Calculated properties

Ba4BiAu7F32 (space group No. 1) by r²SCAN -> net magnetic moment μ 0.00 μ_B/atom
Nb7Si8PO32 (space group No. 42) by r²SCAN (remark: the magnetic order is undecided) -> net magnetic moment μ 0.04 μ_B/atom
Ge3As2Te6 (space group No. 166) by r2SCAN+rVV10 -> net magnetic moment μ 0.00 μ_B/atom
ordered Hg0.5Cd0.5S (space group No. 122) by r2SCAN+rVV10 -> net magnetic moment μ 0.00 μ_B/atom
Pt2Te3 (space group No. 166) by r2SCAN+rVV10 -> net magnetic moment μ 0.00 μ_B/atom
Ca3C3Cl2 (space group Cmcm) by r²SCAN -> net magnetic moment μ 0.00 μ_B/atom
thallium(III) sulfide (space group No. 169) by r²SCAN -> net magnetic moment μ 0.00 μ_B/atom
yttrium zirconate (space group No. 227) by r²SCAN -> net magnetic moment μ 0.00 μ_B/atom